Formula & Space group & Case & Functional & Remark & Formation energy E$_{f}$ [eV] \\
\hline
CaI$_{2}$ & Pnnm, #58 & neutral Ca interstitial ($\mathrm{Ca_{i}}$), 24-atom host supercell, Ca-rich regime & PET-OMat-S (machine-learned potential) & - & 1.2 \\
Zr2TiPtSi4 & Pm & neutral Pt-on-Si antisite (next to 2 Pt, 3 Si, 1 Ti and 4 Zr), 32-atom cell, from the pure elements & GGA-PBE & - & -0.7 \\
ordered Sc$_{0.8}$In$_{0.2}$N & R$\bar{3}$m, #166 & neutral N monovacancy ($\mathrm{V_{N}}$) (site 1 of 3), vs. pure elements, 30 atoms/cell & SCAN & doubtful: it includes the strain energy of another functional's geometry & 2.5 \\
ordered InAs$_{0.5}$Sb$_{0.5}$ & P$\bar{4}$m2, #115 & neutral Sb monovacancy ($\mathrm{V_{Sb}}$), vs. pure elements, 32 atoms/cell & GGA-PBE & doubtful & 1.9 \\
Zr$_{3}$N$_{4}$ & I$\bar{4}$3d, #220 & neutral Li interstitial ($\mathrm{Li_{i}}$), 28-atom host supercell, Zr-rich regime & r²SCAN & - & 0.9 \\
LaSbTe & P4/nmm, #129 & neutral La monovacancy ($\mathrm{V_{La}}$), vs. pure elements, 24 atoms/cell & r²SCAN & - & 6.8 \\
Zn$_{2}$GeSiN$_{4}$ & Pc, #7 & neutral Si-on-Ge antisite ($\mathrm{Si_{Ge}}$), vs. pure elements, 32 atoms/cell & MACE-MPA-0 (machine-learned potential) & - & -2.3 \\
ordered Sn$_{0.2}$Si$_{0.8}$C & P3m1, #156 & neutral C monovacancy ($\mathrm{V_{C}}$) (site 3 of 5), vs. pure elements, 30 atoms/cell & PET-OMat-S (machine-learned potential) & - & -0.6 \\
2H-SiC & - & neutral Li interstitial ($\mathrm{Li_{i}}$), C-rich chemical potentials, 36 atoms per supercell, biaxial ε$_{∥}$ = +1.5% in (0001) & r²SCAN & doubtful: it includes the strain energy of another functional's geometry & 3.2 \\
Co$_{3}$Zn$_{2}$O$_{8}$ & P6$_{3}$mc, #186 & neutral Zn-on-Co antisite ($\mathrm{Zn_{Co}}$), vs. pure elements, 26 atoms/cell & GGA-PBEsol & - & 1.5 \\
Ge$_{7}$C & P$\bar{3}$m1, #164 & neutral Ge monovacancy ($\mathrm{V_{Ge}}$) (site 5 of 7), 48-atom host supercell, Ge-rich regime & GGA-PBEsol & - & 1.3 \\
ZrMoN$_{2}$ & P3m1, #156 & neutral N monovacancy ($\mathrm{V_{N}}$), -0.5% biaxial strain in the (0001) plane of the ordered structure, 36-atom supercell, referenced to the pure elements & PET-OMat-S (machine-learned potential) & - & 0.8 \\